{"formula": "orthorhombic Cu2O3", "sg": "Fdd2, No. 43", "xc": "r2SCAN+U", "magnetization M [μB per atom]": 0.00}
{"formula": "orthorhombic BeCoB3", "sg": "Pmn2_1, No. 31", "xc": "DFT-PBEsol", "magnetization M [μB per atom]": 0.00}